Calculated properties

compound	case	functional	remark	quadrupole coupling C_Q of ¹⁷O [MHz]	field-gradient asymmetry η
glassy InGaZnO4	O atom (neighbours Ga at 1.95 Å (which has 4 O), Zn at 2.11 Å (4 O), Zn at 2.17 Å (5 O), In at 2.20 Å (5 O); 2.24 Å from the defect) at an O vacancy (charge +2; the missing O was bonded to 1 In, 1 Ga and 2 Zn; nearest metals Zn at 1.9 Å, Ga at 2.4 Å, Zn at 2.5 Å, In at 2.6 Å and Ga at 3.4 Å)	LAK on r2SCAN geometries	such values missed their lab check; a learned potential made the glass; includes a lasting rearrangement of the glass	-2.89	0.49